Relaxed structures from a DFT study of the reaction CH4* → CH3* + H* on Si-terminated Mo3Si(110) precovered with 7.4 CH3 per nm²

They can include metastable forms and reference structures, such as a clean host or a free molecule. Learned potentials proposed many of the starting structures, and made any amorphous part.

A slab (C10H30Mo48Si24), relaxed in rev-vdW-DF2 with the first 32 atoms held:
112
Lattice="11.9807 0 0 -3.9936 11.2955 0 0 0 25" pbc="T T F"
Si 5.99 0 6
Si 9.984 1.412 6
Si 1.997 2.824 6
Si 5.99 4.236 6
Si -1.997 5.648 6
Si 1.997 7.06 6
Si 5.99 8.472 6
Si -1.997 9.884 6
Mo 0.499 0.706 6.865
Mo 3.494 0.706 6.865
Mo -0.499 3.53 6.865
Mo 8.486 3.53 6.865
Mo 4.493 6.354 6.865
Mo 7.488 6.354 6.865
Mo 0.499 9.178 6.865
Mo 3.494 9.178 6.865
Mo 7.987 0.706 7.729
Mo 5.99 2.118 7.729
Mo 3.994 3.53 7.729
Mo 1.997 4.942 7.729
Mo 0 6.354 7.729
Mo -1.997 7.766 7.729
Mo 7.987 9.178 7.729
Mo 5.99 10.589 7.729
Mo 1.498 2.118 8.594
Mo 10.483 2.118 8.594
Mo 6.489 4.942 8.594
Mo 9.485 4.942 8.594
Mo 2.496 7.766 8.594
Mo 5.491 7.766 8.594
Mo -1.498 10.589 8.594
Mo 1.498 10.589 8.594
Si 3.998 1.418 9.416
Si 7.975 2.835 9.437
Si 0.002 4.238 9.433
Si 4.009 5.642 9.437
Si 7.991 7.066 9.416
Si -0.012 8.482 9.437
Si 3.996 9.886 9.433
Si -3.978 11.29 9.437
Mo 9.443 0.65 10.311
Mo 6.504 0.772 10.338
Mo 2.553 3.569 10.336
Mo 1.456 6.298 10.311
Mo -1.483 6.42 10.338
Mo 6.547 9.217 10.336
Mo 5.443 3.462 10.38
Mo -2.544 9.11 10.379
Mo 2.013 0.737 11.128
Mo -0.01 2.119 11.111
Mo 9.989 3.519 11.105
Mo 8.011 4.963 11.13
Mo 6.006 6.385 11.128
Mo 3.984 7.767 11.111
Mo 2.002 9.167 11.105
Mo 0.024 10.611 11.13
Mo 7.562 2.172 11.984
Mo 0.463 4.898 11.966
Mo 3.522 5.037 11.98
Mo -0.425 7.82 11.984
Mo 4.456 10.545 11.966
Mo 7.516 10.685 11.98
Mo 4.387 1.964 12.175
Mo 8.381 7.612 12.175
Si 9.967 1.384 12.831
Si 1.972 2.856 12.825
Si 6.036 4.29 12.756
Si -1.961 5.62 12.834
Si 1.98 7.032 12.831
Si 5.966 8.503 12.825
Si -1.952 9.937 12.756
Si 2.032 11.267 12.834
C 4.48 2.089 14.393
C 8.473 7.737 14.393
C 6.15 4.582 14.639
C -1.837 10.23 14.639
H 3.828 1.259 14.709
C 9.944 1.503 14.748
C 1.439 2.848 14.666
H -1.38 4.124 14.748
C 10.103 5.098 14.677
H 7.822 6.906 14.709
C 1.956 7.151 14.748
C 5.433 8.496 14.666
H 2.613 9.771 14.748
C 2.115 10.745 14.677
H 5.465 1.919 14.84
H 4.069 3.003 14.831
H 0.451 3.318 14.761
H 6.798 5.456 14.78
H -2.523 7.567 14.84
H 8.063 8.651 14.831
H 4.444 8.965 14.761
H -1.189 11.104 14.78
H 9.635 0.522 15.143
H 1.373 1.819 15.051
H 9.213 2.254 15.087
H 5.168 4.801 15.085
H 9.095 4.997 15.109
H 1.648 6.17 15.143
H 5.368 7.467 15.051
H 1.224 7.901 15.087
H -2.819 10.448 15.085
H 1.108 10.645 15.109
H 10.927 1.756 15.171
H 6.588 3.726 15.172
H 2.939 7.404 15.171
H -1.398 9.373 15.172
H 6.679 0.176 15.275
H 2.143 3.415 15.293
H -1.308 5.824 15.275
H 6.136 9.064 15.292
